DFT results

* excess Ni atom dissolved in porous OSG (SiCOH) at two methyl groups per three Si, charge state +1, ground-state site in each structural model, averaged over models: r²SCAN (remark: the glass is a bond-switching model) Bader charge of Ni 0.75 e, M_tot 1 Bohr magnetons
* ZrSi2 (space group Cmcm), Ni migration by the vacancy mechanism, on Zr's site, paired with a vacancy of Zr, axes c < a < b: r²SCAN net atomic charge of Ni from Bader analysis, lowest-energy state -1.24 e, Ni magnetic moment in the lowest-energy configuration 0 Bohr magnetons, relaxation volume in the lowest-energy state -8.1 Å3, minimum Ni-Si distance in the ground state 2.19 angstrom
* added Ni atom in a-La2Hf2O7, charge state +2, ground-state site in each structural model, averaged over models: r²SCAN (remark: a learned potential made the glass) Bader charge of Ni 1.18 e, M_tot 2 Bohr magnetons
* Ta4N3 (space group No. 139), nickel incorporated on the nitrogen sublattice, rocksalt superstructure with ordered vacancies, minimum over the inequivalent sites: r²SCAN Bader charge on Ni -1.50 e, Ni site moment, m(Ni) 0 Bohr magnetons, V_rel 9.6 Å3, shortest Ni-Ta interatomic distance 2.32 angstrom
* an extra Ni atom in amorphous Zn2SiO4, charge -1, mean over cells' lowest sites: r²SCAN (remark: a learned potential made the glass) Bader charge of Ni 0.47 e, M_tot 1 Bohr magnetons
* rhodium silicide (RhSi) (space group No. 62), vacancy-mediated nickel diffusion, Si-site species + V_Si pair, cell setting with b < a < c: r²SCAN net atomic charge of Ni from Bader analysis, lowest-energy state 0.17 e, Ni magnetic moment in the lowest-energy configuration 1.06 Bohr magnetons, relaxation volume in the lowest-energy state -4.6 Å3, minimum Ni-Si distance in the ground state 2.46 angstrom, minimum Ni-Rh distance in the ground state 2.52 angstrom